First-principles data

Crystal, Space group, Functional, Remark, Result
PrSbO4, "P21/c, no. 14", GW (G0W0 from r2SCAN), 4f levels left out, calculated direct band gap 4.62 eV; renormalisation factor Z at the valence-band maximum 0.77; quasi-particle pole strength at the conduction band bottom 0.82; calculated band-gap energy (incl. SOC) 4.59 eV; calculated minimum direct band gap with spin-orbit coupling 4.61 eV
UMoO5 (uranium molybdenum oxide), "C2/c, no. 15", r2SCAN+U, -, calculated direct band gap 0.51 eV; calculated band-gap energy (incl. SOC) 0.39 eV
MnHCl4, C2/c, r2SCAN+U+rVV10, -, calculated direct band gap 0.67 eV
Y2CrRuO7, Imma, HSE06, -, calculated direct band gap 1.04 eV
Ni2CoNpO8 (nickel cobalt neptunium oxide), "Cmmm, no. 65", HSE06, -, calculated direct band gap 1.21 eV
CsPbCo2Cl8, R-3, HSE06, -, calculated direct band gap 0.18 eV
cubic CsMgPO4·6H2O, -, r2SCAN, -, calculated direct band gap 5.35 eV
La2NCl2F, "Ibam, no. 72", HSE06, -, calculated direct band gap 3.81 eV; calculated band-gap energy (incl. SOC) 3.74 eV
HgP2 (mercury phosphide), "P-3m1, no. 164", HSE06, -, calculated direct band gap 0.52 eV; calculated band-gap energy (incl. SOC) 0.00 eV
BiGaO3, Cm, HSE06, -, calculated direct band gap 4.08 eV; calculated band-gap energy (incl. SOC) 3.04 eV; calculated minimum direct band gap with spin-orbit coupling 3.75 eV
KYHgS3 (potassium yttrium mercury sulfide), "Cmcm, no. 63", HSE06, -, calculated direct band gap 2.89 eV; calculated band-gap energy (incl. SOC) 2.86 eV; calculated minimum direct band gap with spin-orbit coupling 2.86 eV
Rb2U3IrO12, R-3m, HSE06, -, calculated direct band gap 1.48 eV
BaI2·2H2O, C2/c, HSE06, -, calculated direct band gap 4.84 eV; calculated band-gap energy (incl. SOC) 4.57 eV; calculated minimum direct band gap with spin-orbit coupling 4.57 eV
RbSrMgBr5 (rubidium strontium magnesium bromide), "C2/c, no. 15", r2SCAN+rVV10, -, calculated direct band gap 4.87 eV
Na4NpO5, I4/m, HSE06, -, calculated direct band gap 4.19 eV
KLiCdO2 (potassium lithium cadmium oxide), "C2/m, no. 12", HSE06, -, calculated direct band gap 2.66 eV; calculated band-gap energy (incl. SOC) 2.62 eV